Computed values

Crystal, Space group, Case, Theory, Remark, Result
Cs2IrPdO6, P-3m1, "neutral interstitial H atom, supercell of 30 atoms", r²SCAN, not the ground state, total magnetic moment per cell 8 μB; maximum local spin moment 1.223 μB
BGO (bismuth germanate), -, "In at the Ge position, sublattice concentration 1/6", r²SCAN, -, total magnetic moment per cell 1 μB; maximum local spin moment 0.066 μB
half-Heusler TiPtGe, F-43m, "Bi at the Pt position, Bi doping level: 25%", PBEsol+SOC, -, total magnetic moment per cell 3.028 μB; maximum local spin moment 0.555 μB; maximum absolute local orbital moment 0.009 μB
silver aluminate, P6_3/mmc, "vanadium at the Al position, sublattice concentration 1/8", r²SCAN, -, total magnetic moment per cell 2 μB; maximum local spin moment 1.612 μB
BaNb2O6, C2/m, "neutral Cu interstitial, 27-atom cell", PBEsol, doubtful, total magnetic moment per cell 0.106 μB; maximum local spin moment 0.021 μB
rhombohedral perovskite potassium niobate, -, "Ga at the Nb position, sublattice concentration 1/9", PBEsol, -, total magnetic moment per cell 1.986 μB; maximum local spin moment 0.095 μB
LaAlGeO5, C2/c, "neutral Al-site vacancy, supercell of 48 atoms", SCAN+rVV10, "doubtful: the moment doesn't fit the electron count, so bands are partly filled on this k-mesh", total magnetic moment per cell 2.056 μB; maximum local spin moment 0.623 μB
potassium cyanide, Pmmn, "S at the N position, sublattice concentration 1/8", vdW-DF-cx, -, total magnetic moment per cell 1 μB; maximum local spin moment 0.334 μB
gallium(II) sulfide, R-3m, "Te at the Ga position, sublattice concentration 1/14", r2SCAN+D3(BJ), -, total magnetic moment per cell 1 μB; maximum local spin moment 0.311 μB
Fr2MgH4, I4/mmm, "neutral H vacancy (6-fold site), 35-atom cell", PBEsol, -, total magnetic moment per cell 1 μB; maximum local spin moment 0.017 μB
In2TeSe, P-6m2, "As at the Te position, As doping level: 25%", rev-vdW-DF2, doubtful, total magnetic moment per cell 0.099 μB; maximum local spin moment 0.042 μB
InGa5AlAs7, R3m, "neutral Ga-site vacancy (site 2 of 5), supercell of 42 atoms", PBEsol, doubtful, total magnetic moment per cell 0.918 μB